compound  symmetry  case  functional  remark  result
ZrO2  Pca21  Ti on Zr's site  DD-RSH-CAM  this method missed its lab check on levels  emission linewidth at 300 K for hole capture by the -1 charge state 0.75 eV
beta-silicon nitride  -  P in an interstitial position  DFT-HSE06  a lower state may be missing; this method missed its lab check on levels  emission linewidth at 300 K for hole capture by the -1 charge state 0.62 eV
4H-silicon carbide  -  substitutional Cr on the Si site, 2b site, CN = 4 (C), d_avg = 1.89 Å  DFT-HSE06  this method missed its lab check on levels  emission linewidth at 300 K for hole capture by the -1 charge state 0.45 eV
zinc-blende cadmium sulfide  F-43m  substitutional Cu on the Cd site  DFT-HSE06  this method missed its lab check on levels  300 K emission peak width (FWHM) for capture of a CBM electron by the 0 charge state 0.29 eV
wurtzite aluminum nitride  -  substitutional Pd on the Al site  DFT-HSE06  -  300 K emission peak width (FWHM) for capture of a CBM electron by the 0 charge state 0.54 eV
InAl7N8  Cm  C on Al's site, an ordered alloy, on the 4b site with 4 N neighbours at a mean 1.89 Å  DFT-HSE06  this method missed its lab check on levels  emission linewidth at 300 K for hole capture by the 0 charge state 0.67 eV
GaAl7N8  Cm  As on N's site, an ordered alloy, on the 2a site with 3 Al + 1 Ga neighbours at a mean 1.91 Å  DD-RSH-CAM  -  300 K emission peak width (FWHM) for capture of a CBM electron by the +1 charge state 0.54 eV